DFT (r2SCAN) predicts that interstitial Si (Si_i) in wurtzite aluminum nitride (in the lowest form on its migration path) (remark: depends on the cell's size; a rival form or path lies close; an unsure charge correction; not checked against measurements) has a relaxation volume (charge +4, Fermi level at the valence band top) of 7.9 Å³ and a relaxation volume (charge +4, Fermi level at the conduction band bottom) of 34.9 Å³.
hybrid DFT (HSE06) predicts that interstitial As (As_i) in 4H-silicon carbide (in the lowest form on its migration path) (remark: a rival form or path lies close; not checked against measurements) has a relaxation volume (charge +1, Fermi level at the valence band top) of 27.7 Å³ and a relaxation volume (charge +1, Fermi level at the conduction band bottom) of 28.1 Å³.
DFT (r2SCAN) predicts that interstitial H (H_i) in rock-salt magnesium oxide (in its lowest form at each charge) (remark: not checked against measurements) has a relaxation volume (charge +1, Fermi level at the valence band top) of 4.9 Å³, a relaxation volume (charge +1, Fermi level at the conduction band bottom) of 14.7 Å³, a slope of the formation energy with tensile biaxial strain in the (001) plane (charge +1, Fermi level at the valence band top) of -71 meV/%, a slope of the formation energy with tensile strain under uniaxial stress along [110] (charge +1, Fermi level at the valence band top, minimum over orientations) of -52 meV/% and a slope of the formation energy with tensile strain under uniaxial stress along [110] (charge +1, Fermi level at the valence band top, maximum over orientations) of -15 meV/%.
DD-r²SCAN gives Co substituting for Zr (Co_Zr) in monoclinic zirconia (P21/c) (in its lowest form at each charge) (remark: not checked against measurements) a relaxation volume (charge -2, Fermi level at the valence band top) of 2.9 Å³ and a relaxation volume (charge -2, Fermi level at the conduction band bottom) of 2.2 Å³.
hybrid DFT (HSE06) gives Zr substituting for Al (Zr_Al) in alpha-alumina (R-3c) (in its lowest form at each charge) (remark: not checked against measurements) a relaxation volume (charge 0) of 12.0 Å³.
DFT (r2SCAN) gives a Ga vacancy (V_Ga) in zinc-blende gallium phosphide (F-43m) (in its lowest form at each charge) (remark: not checked against measurements) a relaxation volume (charge -3, Fermi level at the valence band top) of -11.6 Å³, a relaxation volume (charge -3, Fermi level at the conduction band bottom) of -2.4 Å³, a slope of the formation energy with tensile biaxial strain in the (001) plane (charge -3, Fermi level at the valence band top) of 73 meV/% and a slope of the formation energy with tensile strain under uniaxial stress along [110] (charge -3, Fermi level at the valence band top) of 36 meV/%.
hybrid DFT (HSE06) predicts that interstitial N in monoclinic HfO2 (P21/c) (in the lowest form on its migration path) (remark: not checked against measurements) has a relaxation volume (charge +3, Fermi level at the valence band top) of 8.3 Å³ and a relaxation volume (charge +3, Fermi level at the conduction band bottom) of 8.5 Å³.
DFT (r2SCAN) predicts that In substituting for Si (In_Si) in cubic cobalt disilicide (CoSi2) (Fm-3m) has a relaxation volume (192-site supercell) of 11.0 Å³, a distance from the defect atom to the nearest Co atom of 2.45 Å and a Bader charge of the In defect atom of 0.57 e.